DFT results

compound  symmetry  functional  computed energy band gap [eV]
intermetallic Sr2AgBi  Fm-3m, cubic  DFT-PBEsol  0.00